Simulation summary

Compound, Space group, Functional, Result
Mg2P2Sr, #164, r²SCAN shifted to the HSE06 gap, "refractive index at 589 nm (E ⊥ c) 2.83; n (E ∥ c, λ = 589 nm) 2.88"
Ag3Zn2, #15, r2SCAN, imaginary part of the dielectric constant due to interband transitions at 0.5 eV 63; imaginary part of the dielectric constant due to interband transitions at 0.75 eV 29; imaginary part of the dielectric constant due to interband transitions at 1 eV 18; imaginary part of the dielectric constant due to interband transitions at 1.25 eV 15; imaginary part of the dielectric constant due to interband transitions at 1.5 eV 11; imaginary part of the dielectric constant due to interband transitions at 2 eV 7.5
BaCu2Se6Te2, #2, r²SCAN+rVV10, stiffness coefficient c24 1.5 GPa; stiffness coefficient c25 3.2 GPa; stiffness coefficient c26 1.2 GPa; stiffness coefficient c34 6.9 GPa; stiffness coefficient c35 -9.6 GPa; stiffness coefficient c36 -9.4 GPa
Pd3Ag2Zn, Cmmm, r2SCAN, principal component of the electric field gradient at the zinc site -0.19 ×10²¹ V/m²; EFG asymmetry (Zn) 0.78; modulus of the zinc nuclear quadrupole coupling e²Qq/h 0.551 MHz; maximum zinc nuclear quadrupole resonance (NQR) frequency 0.151 MHz